Calculated properties

Compound & Space group & Case & Functional & Remark & Result \\
\hline
monoclinic ZrO2 & P21/c & Sc on Zr's site next to a vacancy of O, charge +2, spin 1/2, on the O site with 3 Zr at a mean 2.09 Å, about C1 symmetry, nucleus: Zr with 6 O at 2.03 to 2.26 Å, 3.61 Å from the atom with the most spin & PBEsol on HSE06 geometries & the sign means little, as η is near 1 & CQ(⁹¹Zr) 44.5 MHz \\
ordered Hf0.5Zr0.5O2 & Pc & H-Ti pair (H_{i}–Ti_{Hf}), polar orthorhombic phase, Hf and Zr in alternate (001) planes, charge 0, spin 1/2, about C1 symmetry, nucleus: Zr with 7 O at 2.04 to 2.26 Å, 3.33 Å from the atom with the most spin & HSE06 & not checked against measurements & CQ(⁹¹Zr) 16.3 MHz; EFG asymmetry parameter η 0.89 \\
tetragonal ZrSiO4 & I4_1/amd & vacancy-Al pair (VO–AlSi), charge +2, spin 1/2, about C1 symmetry, nucleus: Zr with 8 O at 2.13 to 2.32 Å, 4.73 Å from the atom with the most spin & r2SCAN on HSE06 geometries & - & CQ(⁹¹Zr) -24.0 MHz; site spin magnetisation (Voronoi-cell integration) 0.001 electrons \\
quartz (SiO2) & P3_221 & Zr-Zr pair (ZrSi–ZrSi), charge +1, spin 1/2, about C1 symmetry, nucleus: Zr with 6 O at 1.90 to 2.83 Å, part of the defect, 2.17 Å from the atom with the most spin & HSE06 & - & CQ(⁹¹Zr) -62.9 MHz; EFG asymmetry parameter η 0.52; site spin magnetisation (Voronoi-cell integration) -0.021 electrons; s contribution to the site's PAW-sphere spin magnetisation -0.004 electrons; l = 1 component of the spin population in the atom's PAW sphere -0.001 electrons; d-orbital spin population in the atom's PAW sphere -0.016 electrons \\
wurtzite AlN & P63mc & Sc on Al's site next to Zr on Al's site, charge 0, spin 1/2, about C1 symmetry, nucleus: Zr with 4 N at 2.04 to 2.12 Å, part of the defect and with the most spin & PBEsol on HSE06 geometries & not checked against measurements & CQ(⁹¹Zr) 28.5 MHz \\